At the r2SCAN meta-GGA level, MgZn5O6 [P31m] shows a formation energy referenced to the P63mc phases of ZnO and MgO of -3.228 meV/atom. At the rigid-ion Morse (force field) level, Mg5ZnO6 [P31m] shows a formation energy referenced to the P63mc phases of ZnO and MgO of -0.374 meV/atom.